Calculations on Ag$_2$La$_3$NiSn$_3$ (space group P$\bar{6}$2m) with SG4 yield a DOS within ~0.2 eV of E$_F$ of 0.723 states/eV per atom.

Calculations on Al$_2$LaO$_6$Sc (space group P$\bar{3}$m1) with GGA-PBEsol yield a calculated density of 4.707 g/cm3, an average nearest-neighbor distance of 1.932 Å, a lattice constant a of 3.446 Å, a lattice constant c of 11.45 Å and a mean distance between the lanthanum site and the 6 closest atoms of 2.336 Å.